{"compound": "RuAg3", "space_group": "P-6m2", "method": "BEEF-vdW", "remark": "doubtful", "avg. Fermi velocity v_F [10⁵ m/s]": 5.555, "maximum site-projected spin moment [μ_B]": 1.217}
{"compound": "TaMoW₂", "space_group": "Fm-3m", "method": "HISS", "avg. Fermi velocity v_F [10⁵ m/s]": 9.238, "Hill shear modulus [GPa]": 117.8, "polycrystalline Young's modulus (Hill) [GPa]": 312.5, "elastic stiffness coefficient c11 [GPa]": 513.5, "elastic stiffness coefficient c12 [GPa]": 192.2, "elastic stiffness coefficient c44 [GPa]": 95.57}
{"compound": "BaCaIrGa", "space_group": "R3m", "method": "r2SCAN+SOC", "remark": "doubtful", "avg. Fermi velocity v_F [10⁵ m/s]": 2.305}
{"compound": "RhPt", "space_group": "P4/mmm", "method": "HSE06", "remark": "doubtful", "avg. Fermi velocity v_F [10⁵ m/s]": 4.642}
{"compound": "AgZn3", "space_group": "I4/mmm", "system": "on the lattice of PdZn3", "method": "N12", "remark": "doubtful", "avg. Fermi velocity v_F [10⁵ m/s]": 11.19}
{"compound": "MoNb", "space_group": "Fd-3m", "system": "on the lattice of TaNb", "method": "PBEsol", "remark": "doubtful", "avg. Fermi velocity v_F [10⁵ m/s]": 6.450}
{"compound": "InGa₂Sn", "space_group": "Fm-3m", "method": "LDA", "avg. Fermi velocity v_F [10⁵ m/s]": 13.27}
{"compound": "L12 TiCo₃", "method": "PBEsol", "avg. Fermi velocity v_F [10⁵ m/s]": 2.302}